Computed values

With PET-OMat-S (machine-learned potential), we obtain for rutile tantalum dioxide (remark: without LO-TO splitting) a top zone-centre optical mode of 671 cm⁻¹.
Calculations on LiSr2AgO4 (#123) (uniaxial ε_[001] = +3%, ε⊥ = 0) with HSEsol (remark: without LO-TO splitting) yield a top zone-centre optical mode of 623 cm⁻¹.
With GGA-PBEsol, we obtain for HgZn3S3Te (#156) (remark: without LO-TO splitting) a top zone-centre optical mode of 328 cm⁻¹.
Calculations on CaAuLi (#44) (at p = 6 GPa) with r²SCAN (remark: without LO-TO splitting) yield a top zone-centre optical mode of 416 cm⁻¹.